| Formula | System | Theory | Remark | Electron affinity (from the bulk band edge, face with the higher vacuum level) [eV] | Electron affinity (from the bulk band edge, face with the lower vacuum level) [eV] |
|---|---|---|---|---|---|
| a free-standing (010) film of 8 cation layers cut from monoclinic (P21/c) Hf0.5Zr0.5O2 | Hf and Zr in alternate planes, bare | HSE06 on r2SCAN+rVV10 geometries | not checked against measurements; the k-mesh can miss a band edge | 3.57 | 3.53 |